With r2SCAN+rVV10, we obtain for the reaction S-S + HCl → S-Cl + H-S of one molecule with one S-S bond in GeS2 (amorphous) (at one 2.05 Å bond picked for a low transition state, with the attacked S bonded to 1 S and 1 Ge, and the leaving S to 1 S and 1 Ge at an angle of 100° to the bond, with the molecule beside it, before it reacts) (remark: a learned potential made the glass) a net atomic charge on the attacked S (Bader) of -0.31 e, a Bader charge on the leaving S atom of -0.33 e, a Bader charge on the Cl atom of the molecule of -0.31 e and a Bader charge of the transferred hydrogen of 0.31 e.